Simulation summary

Within HSE06, β-SnSe (Cmcm) is found to have a computed band gap E_g of 0.48 eV. Measurements on SnSe (Pnma) find a band gap of 0.9 eV (approximate).

Ta₄Ag₂O₁₁ (R3̄c) (gap: own, wavelength: 589, thickness: 500) was studied in r2SCAN with independent particles and r2SCANh's gap, where absorption reaches 1 per μm (remark: by direct transitions alone, 0.32 eV above the indirect gap), where its photon energy at which the absorption coefficient reaches 1 μm⁻¹ equals 4.15 eV.

Within r2SCAN+rVV10, the (101̄1) facet of 3R-CaGe₂ (R3̄m) is found to have a surface formation energy of 1.03 J/m^2.

Pb₂Pd₃S₂ (I2₁3) was studied in r2SCAN+rVV10, where its formation energy equals -0.48 eV/atom.

ScAs5O14 (P21/c) (no spin) was studied in r2SCAN, where its average volume per atom equals 13.6 Å³ per atom.

Within r2SCAN, MoSi2-type ZnTi₂ is found to have a computed band gap E_g of 0.00 eV.

B6O (R-3m) was studied in r2SCAN, where its phonon thermal conductivity κ_ph in the direction where it is highest, from the Boltzmann equation with r2SCAN at room temperature equals 269.16 W/(m·K).

Within HSE06, CdAg₂GeTe₄ (I4̄2m) is found to have a computed band gap E_g of 0.52 eV.

Within r2SCAN, SnPdBa (Pnma) is found to have a formation energy of -0.74 eV/atom.

The (112) surface of Y2NiIn8 (P4/mmm) (no spin) was studied in r2SCAN, where its work function φ equals 4.05 eV.

Ni₄HfP₂ (P4₂/mnm) was studied in Eliashberg theory (on r2SCAN's linear response, with PBEsol's spin-orbit correction), where its product λ⟨ω²⟩ of EPC constant and mean square phonon frequency in r2SCAN, with any SOC correction equals 248 meV² and its Allen-Dynes logarithmic average frequency ω_ln (r2SCAN, any SOC correction included) equals 20.0 meV.

Within r2SCAN, Ga₂CuAsSe₂ (I4̄m2) (temperature: 300) is found to have a phonon thermal conductivity κ_ph in the direction where it is highest, from the Boltzmann equation with r2SCAN at room temperature of 10.77 W/(m·K), an isotopically pure average lattice thermal conductivity at room temperature (r2SCAN, BTE) of 9.72 W/(m·K), a Γ_4ph/Γ_total of heat-carrying phonons at room temperature (r2SCAN, BTE) of 13.0 %, a phonon mean free path at which the normalized cumulative κ_L reaches 0.5 (BTE with r2SCAN, T = 300 K) of 123.2 nm, a κ_ph,a (300 K, r2SCAN BTE) of 10.77 W/(m·K) and a κ_ph(300 K) parallel to b from the Peierls–Boltzmann equation at the r²SCAN level of 10.77 W/(m·K).

Within r2SCAN, the (001) facet of ZnCu₂GeTeS₃ (Cm) (remark: may be polar) is found to have a surface formation energy of 0.86 J/m^2.

Within Boltzmann equation in r2SCAN, AlCdSbTe (Pmm2) (temperature: 300, grain: 20) is found to have a BTE-calculated mean phonon thermal conductivity κ_ph at room temperature using the r²SCAN functional of 6.21 W/(m·K), a lattice thermal conductivity along the least conductive direction at room temperature (BTE, r2SCAN) of 4.85 W/(m·K), an anisotropy factor κ_lat(max)/κ_lat(min) at room temperature from the BTE with the r2SCAN meta-GGA of 1.52, a mean relative phonon linewidth at room temperature (BTE, r2SCAN) of 1.33 %, an off-diagonal share of the lattice thermal conductivity at room temperature from r2SCAN Boltzmann transport of 0.43 % and an isotropically averaged lattice contribution to the thermal conductivity for a crystallite size of 20 nm at room temperature (DFT, r2SCAN) of 1.76 W/(m·K).

The (010) facet of orthorhombic inverse perovskite Ca₃GeO (Pnma) was studied in r2SCAN (remark: may be polar), where its surface formation energy equals 1.12 J/m^2.

Within r2SCAN, the (0001) facet of Zr₆CN₂ (P3̄1m) is found to have a work function φ of 4.02 eV.